Computed values

Crystal & Symmetry & Functional & Result \\
\hline
tetragonal vanadium oxytrifluoride & P4̄2₁m & r²SCAN & calculated E_g (direct) 3.74 eV \\
orthorhombic TiSn₃O₈ & Immm & HSE06 & calculated E_g (direct) 3.83 eV; calculated E_g^SOC 3.83 eV; theoretical density 6.35 g/cm^3; energy above the lowest-energy combination of other phases 32 meV atom⁻¹ \\
rhombohedral perovskite LaCuO₃ & - & r²SCAN+U & calculated E_g (direct) 1.14 eV \\
orthorhombic LaYAl₂O₆ & Pmn2₁ & HSE06 & calculated E_g (direct) 6.37 eV; theoretical density 5.95 g/cm^3; energy above the lowest-energy combination of other phases 28 meV atom⁻¹ \\
MgAl4Te7 & P1 & HSEsol & calculated E_g (direct) 2.38 eV; calculated E_g^SOC 2.14 eV; theoretical density 4.52 g/cm^3; energy above the lowest-energy combination of other phases 6 meV atom⁻¹ \\
matsubaraite (Sr₄Ti₅Si₄O₂₂) & C2/m & HSE06 & calculated E_g (direct) 3.58 eV; calculated E_g^SOC 3.58 eV \\
SrCaO2 & R-3m & r²SCAN & calculated E_g (direct) 4.13 eV \\
monoclinic Li₂NiGeO₄ & C2/m & HSE06 & calculated E_g (direct) 4.79 eV; theoretical density 5.01 g/cm^3; energy above the lowest-energy combination of other phases 25 meV atom⁻¹ \\